Simulation summary

The neutral V_Te defect (site 4 of 4) in ZrMoTe4 [P21/m] (24-atom cell, from the pure elements) was studied in r2SCAN meta-GGA (remark: doubtful: it includes the strain energy of another functional's geometry), where its defect formation energy equals 1.8 eV. Within DFT (PBEsol), the neutral V_Ga defect (site 1 of 6) in Ga6P2AsSb3 [Pm] (24-atom cell, from the pure elements) (remark: doubtful) is found to have a defect formation energy of 1.6 eV. Within DFT (PBE), the neutral W_i defect in ordered W0.75Mo0.25Se1.5Te0.5 [P-6m2] (36-atom cell, from the pure elements) (remark: doubtful: it includes the strain energy of another functional's geometry) is found to have a defect formation energy of 3.4 eV. The neutral V_Si defect in orthorhombic PtSi [Pnma] (32-atom cell, Si-rich) was studied in SCAN (remark: doubtful: it includes the strain energy of another functional's geometry), where its defect formation energy equals 0.8 eV. The neutral V_Si defect (site 2 of 2) in GeSi2N4 [Cc] (28-atom cell, from the pure elements) was studied in MACE-MPA-0+D3(BJ) (machine-learned potential), where its defect formation energy equals 9.3 eV. A neutral vanadium antisite on the W site in WVS4 [Amm2] (under -3% of biaxial strain in the (10-10) plane, 24-atom cell, from the pure elements) was studied in SevenNet-0 (machine-learned potential) (remark: doubtful: it includes the strain energy of another functional's geometry), where its defect formation energy equals -0.1 eV. Within PBE+D3(BJ), a neutral In-on-Ga antisite (site 1 of 3) in InGa3SeS3 [P3m1] (32-atom cell, from the pure elements) (remark: doubtful) is found to have a defect formation energy of 0.3 eV. The neutral V_Al defect (next to 1 As and 3 Sb) in ordered AlAs0.5Sb0.5 [R3m] (28-atom cell, from the pure elements) was studied in MACE-MPA-0 (machine-learned potential), where its defect formation energy equals 1.7 eV. Within PET-MAD-S 1.6 (machine-learned potential), a neutral Se-on-S antisite (next to 3 Cd and 3 Pb) in Pb2CdS2Se [P3m1] (24-atom cell, from the pure elements) is found to have a defect formation energy of 0.1 eV. Within AM05, the neutral V_P defect in KSbP2S7 [C2] (33-atom cell, from the pure elements) (remark: doubtful: it includes the strain energy of another functional's geometry) is found to have a defect formation energy of 2.1 eV. Within r2SCAN meta-GGA, the neutral V_Si defect (next to 6 Co, 1 Ni and 6 Si) in Co3NiSi4 [R3] (32-atom cell, from the pure elements) (remark: doubtful: it includes the strain energy of another functional's geometry) is found to have a defect formation energy of 1.4 eV. Within r2SCAN+D3(BJ), a neutral Cd interstitial in H2CdO2 [P-3m1] (under +1% of biaxial strain in the (0001) plane (on the ordered crystal's own axes), 45-atom cell, from the pure elements) (remark: doubtful: it includes the strain energy of another functional's geometry) is found to have a defect formation energy of 2.3 eV.